Simulation summary

We ran GLLB-SC on ordered Hf$_{0.75}$Zr$_{0.25}$O$_2$ in P-42m, tetragonal (under uniaxial strain of -2% in the [001] direction) and found that its effective mass of electrons is 1.09 m₀.